Computed values

BiCdInCl6 (P-31c) by r2SCAN+rVV10 → calculated smallest direct gap including spin–orbit coupling (SOC) 2.07 eV
TlHgAsS$_{3}$ (Cmce) by r2SCAN+rVV10 → calculated smallest direct gap including spin–orbit coupling (SOC) 1.87 eV
Sr$_{2}$Re$_{6}$S$_{11}$ (R-3c) by DFT (r2SCAN) → calculated smallest direct gap including spin–orbit coupling (SOC) 1.54 eV
C20H30N10P2PtS2 (P-1) by r2SCAN+rVV10 → calculated smallest direct gap including spin–orbit coupling (SOC) 2.64 eV